Computed values

Y4AsTe2S (P2/m) by r²SCAN+rVV10 → shortest Y–S distance 2.78 angstrom, shortest Y–As distance 2.82 angstrom, shortest Y–Te distance 3.10 angstrom
Na<sub>2</sub>HgThS<sub>4</sub> (P2/m, no. 10) by DFT-r2SCAN → shortest Hg–S distance 2.72 angstrom, shortest Th–S distance 2.79 angstrom, shortest Na–S distance 2.80 angstrom
RaAu<sub>2</sub>(SO<sub>4</sub>)<sub>4</sub> (C2/m, no. 12) by DFT-r2SCAN → shortest S–O distance 1.44 angstrom, shortest Au–O distance 2.00 angstrom, shortest Ra–O distance 2.80 angstrom
V<sub>5</sub>Ir<sub>2</sub>Pt<sub>4</sub> (Pbam, no. 55) by DFT-r2SCAN → shortest V–Ir distance 2.49 angstrom, shortest V–Pt distance 2.67 angstrom, minimum Pt–Pt interatomic distance 2.74 angstrom